crystal	space group	system	method	film's refractive index n at 248 nm	film's extinction coefficient k at 248 nm
inverse spinel nickel ferrite	Imma	gap: G0W0, wavelength: 248, period: 100, width: 30, height: 150	r2SCAN with the gap of VASP's G₀W₀@r2SCAN, with independent particles	1.88	1.35
double perovskite strontium nickel molybdate	I4/m	gap: HSE06, wavelength: 248, period: 100, width: 30, height: 180	r2SCAN+U with the gap of HSE06, with independent particles	2.75	1.60
orthorhombic Al₄Bi₂O₉	Pbam	gap: G0W0, wavelength: 248, period: 100, width: 30, height: 150	r2SCAN with the gap of G₀W₀@r2SCAN, with independent particles	2.19	0.00
linnaeite (tricobalt tetrasulfide)	-	gap: own, wavelength: 248, period: 100, width: 30, height: 150	r2SCAN with the gap of VASP's r2SCAN+rVV10, with independent particles	1.70	1.62
tetragonal CdCuPd₂	P4/mmm	gap: HSE06, wavelength: 248, period: 100, width: 30, height: 150	PBEsol, with independent particles	1.58	1.81
tetragonal InZnTi₂	P4/mmm	gap: HSE06, wavelength: 248, period: 100, width: 30, height: 150	PBEsol, with independent particles	2.40	2.53
monoclinic FeCuAg₂O₄	P2/m	gap: own, wavelength: 248, period: 100, width: 30, height: 150	r2SCAN+U, with independent particles	1.96	2.01
ZnTeO3	Pbca	gap: G0W0, wavelength: 248, period: 100, width: 30, height: 150	r2SCAN with the gap of G₀W₀@r2SCAN, with independent particles	2.30	0.00
RuTaO4	C2/m	gap: HSE06, wavelength: 248, period: 100, width: 30, height: 150	r2SCAN, with independent particles	2.55	0.72
AgHg2AlTe4	I-42m	gap: G0W0, wavelength: 248, period: 100, width: 30, height: 150	r2SCAN+rVV10 with the gap of G₀W₀@r2SCAN, with independent particles	2.61	1.73
tetragonal ZnCd₂MgTe₄	I4̄	gap: HSE06, wavelength: 248, period: 100, width: 30, height: 210	r2SCAN with the gap of HSE06, with independent particles	3.09	1.92
B11 CuTi	-	gap: HSE06, wavelength: 248, period: 100, width: 30, height: 150	PBEsol, with independent particles	1.92	2.70